the step in which adsorbed MoF6 and adsorbed Al react to give adsorbed MoF5 and adsorbed AlF on Mo(111) was studied in harmonic transition-state theory on r²SCAN+rVV10//rev-vdW-DF2 (remark: the same calculation in rev-vdW-DF2 missed its lab check on barriers; further bonds break past the saddle), where its log10 of the forward rate constant in s⁻¹ (200 °C, per site at unit coverages) equals 2.1, its log10 of the forward rate constant in s⁻¹ (300 °C, per site at unit coverages) equals 3.7, its log10 of the forward rate constant in s⁻¹ (400 °C, per site at unit coverages) equals 4.9 and its log10 of the backward rate constant in s⁻¹ (300 °C, per site at unit coverages) equals -16.9.

Within r²SCAN+SOC, orthorhombic Y4C5 (Pbam) (r2SCAN structure, axes c < a < b) is found to have a mean Fermi velocity of 4.74 ×10⁵ m/s.

Within LDA on r²SCAN+rVV10 geometries, an orthorhombic (Pca2_1) Hf0.5Zr0.5O2(111) ferroelectric capacitor with Ru(0001) electrodes at zero bias (6 cation planes thick, ordered alloy, hcp Ru strained to fit the film, abrupt single-domain model, polarization counted from cubic fluorite, polarized from bottom to top, with one O vacancy in the outermost layer at the top interface, one per 45 Å², neutral cell) (remark: not checked against measurements) is found to have a vacancy formation energy (relative to O2 at 0 K, uncorrected) of 4.21 eV.

the gas-phase DEA reaction SnH3Br + e⁻ → SnH2Br + H⁻ was studied in ωB97M-V//ωB97X-D3(BJ) (remark: not checked against measurements), where its thermochemical threshold energy at 0 K equals 2.36 eV.

anatase TiO2:La,Cl (2 La replacing Ti, 2 Cl replacing O, 8-formula-unit cell) (lowest arrangement found, stress-free, space group P-1) was studied in DD-PBE0 on r²SCAN+rVV10 geometries (remark: not checked against measurements; the anatase cell is probably only metastable; the anatase cell is partly reconstructed), where its calculated band gap equals 4.6 eV.

Within HSE06 ΔSCF on r²SCAN geometries, an O atom (of a hydroxyl; neighbours Ga at 1.89 Å (which has 4 O), Zn at 2.00 Å (4 O); H at 0.969 Å; 0.97 Å from the defect) at interstitial H (charge +1; as a hydroxyl; nearest metals Ga at 2.4 Å, Zn at 2.4 Å, Ga at 2.6 Å, In at 2.9 Å and Ga at 3.1 Å) in amorphous multicomponent oxide with In, Ga and Zn cations in a mole ratio of 1:3:6 (remark: a learned potential made the glass; without the cell's charged background, about 0.2 eV higher per unit of positive charge) is found to have a core-level O 1s binding-energy shift (relative to its element's mean in the defect-free film) of 1.65 eV.

Within r²SCAN+rVV10, an F atom (in CHF2; bonded to C; one of 2 alike) of reacted CF2 (turned into CHF2 (with H from the slab, on O)) on Si(100)-(2×1):H,OH with one of each on every dimer and all OH along the same edge of the row (coverage 0.85 per nm²) (remark: other products may be lower) is found to have a bond length F-C of 1.37 Å and a height above the adsorbate-free surface's top heavy atom of 1.2 Å.

formation of Ni(CH2CHCH2)* and CH3CHCH2* from Ni(CH2CHCH2)2* and H* on Ni-terminated δ-Ni2Si(100), axes chosen so that b < a < c was studied in optB88-vdW//rev-vdW-DF2 (remark: the same calculation in rev-vdW-DF2 missed its lab check; the barrier may be far too high, as the path may not begin at the reactant's lowest pose), where its activation barrier from the separately adsorbed reactants equals 0.57 eV.

a polar Pca2_1 Hf0.5Zr0.5O2(001) slab between the O faces of two RuO2(100) electrodes shorted together (8 cation planes thick, ordered alloy, rutile RuO2 strained to fit the film, abrupt single-domain model, polarization counted from cubic fluorite, polarized from bottom to top, with one O moved from the film's outermost layer into the electrode at the top interface, one per 79 Å², neutral cell, planes counted from the interface that the polarization points away from) was studied in r²SCAN+rVV10 (remark: not checked against measurements; the moved atom left the layer that it was put in; the defect is spread over several sites; the film became distorted at an interface), where its mean cation Bader charge in cation plane 7 equals 2.66 e and its mean cation Bader charge in cation plane 8 equals 2.61 e.

An O atom (neighbours Ga at 1.87 Å (which has 4 O), Zn at 1.94 Å (4 O), Zn at 2.06 Å (4 O), Zn at 2.09 Å (4 O)) in amorphous In-Ga-Zn oxide (In:Ga:Zn = 2:1:2) (defect-free, quenched sample 4, rearranged to a lower form, 1 eV broadening, energy scale calibrated to ZnO's measured peak) was studied in LAK with a full core hole on r²SCAN geometries (remark: such values missed their lab check; a learned potential made the glass), where its onset of the O K-edge absorption (where the cross-section reaches 0.25 Mb) equals 532.61 eV, its centroid of the O K-edge absorption (over 528 to 548 eV) equals 538.45 eV, its peak energy of the O K-edge absorption (1st of 3 peaks) equals 535.2 eV, its peak energy of the O K-edge absorption (2nd of 3 peaks) equals 536.7 eV and its peak energy of the O K-edge absorption (3rd of 3 peaks) equals 542.3 eV.

Within transition-state theory on r²SCAN+rVV10, one Ne atom in densified vitreous SiO2 (at one cell's bottleneck, in a ring of 10 Si and 10 O atoms, centred 1.84 Å from the nearest atom of the undisturbed glass, closest contact Ne to O 2.28 Å) (remark: not checked against measurements; the glass is a bond-switching model; uncertain by an order of magnitude or more; a real film may be far more permeable) is found to have a log10 of the permeability in mol/(m s Pa) (that cell's, dilute gas, 25 °C) of -27.2, a log10 of the permeability in mol/(m s Pa) (that cell's, dilute gas, 200 °C) of -22.3, a log10 of the permeability in mol/(m s Pa) (that cell's, dilute gas, 400 °C) of -19.8 and a log10 of the permeability in mol/(m s Pa) (that cell's, dilute gas, 900 °C) of -17.2.

MoO2Cl2 adsorbed on a full inhibitor layer of 1-hexyne (bound by BuCCH → C6H9* + ½ H2; 5.6 per nm²), less one molecule per cell, on clean TiN(100) surface (1.78 nm² cell) was studied in transition-state theory on optB88-vdW//r²SCAN+rVV10 (remark: not checked against measurements; it binds more strongly between the inhibitors; with estimated vibrations), where its Arrhenius activation energy of molecular desorption (400 °C) equals 0.64 eV, its log10 of the rate constant of molecular desorption in s⁻¹ (250 °C) equals 10.3, its log10 of the rate constant of molecular desorption in s⁻¹ (400 °C) equals 11.7 and its log10 of the rate constant of molecular desorption in s⁻¹ (550 °C) equals 12.5.